Calculations on a nanosheet of 3R-TaS2 (space group R3m, no. 160) (1-layer-thick film) with PBE+rVV10L yield a formation enthalpy of -1.1 eV per atom. Calculations on ZnH2SeO5 (space group C2/c) with DFT-PBE yield a formation enthalpy of -1.0 eV per atom. Experimentally, it has a formation enthalpy of -983.07 kJ/mol (298.15 K, solution calorimetry). Calculations on Ca3Ag3AsP2 (space group P-62m, no. 189) with PET-MAD-S 1.6 (machine-learned potential) yield a formation enthalpy of -0.9 eV per atom. Calculations on W2Ag (space group P-3m1) with SevenNet-l3i5 (machine-learned potential) yield a formation enthalpy of 0.7 eV per atom. With MACE-MPA-0 (machine-learned potential), we obtain for Fe3NiAsP (space group Pmn2_1, no. 31) a formation enthalpy of -0.3 eV per atom. Calculations on Li4Mg3Bi (space group Im-3m, no. 229) with DFT-r2SCAN yield a formation enthalpy of -0.2 eV per atom. Calculations on LaYNb2O8 (space group P2, no. 3) with DFT-PBE (remark: doubtful: it includes the strain energy of another functional's geometry) yield a formation enthalpy of -3.2 eV per atom. With DFT-r2SCAN, we obtain for Ge3Si3N8 (space group P-6) a formation enthalpy of -0.7 eV per atom. With DFT-PBEsol, we obtain for InGaSb2 (space group P3m1, no. 156) (remark: doubtful: it includes the strain energy of another functional's geometry) a formation enthalpy of -0.1 eV per atom. With DFT-PBEsol, we obtain for Sc3CoC4 (space group Immm, no. 71) a formation enthalpy of -0.5 eV per atom. With DFT-PBE, we obtain for SrZnNF (space group P4/nmm, no. 129) (remark: doubtful: it includes the strain energy of another functional's geometry) a formation enthalpy of -1.5 eV per atom. With MACE-MPA-0 (machine-learned potential), we obtain for ZrO2 (space group P4_2/nmc, no. 137) a formation enthalpy of -3.5 eV per atom. In the lab, ZrO2 (baddeleyite, P21/c) shows a formation enthalpy of -1100.6 kJ/mol.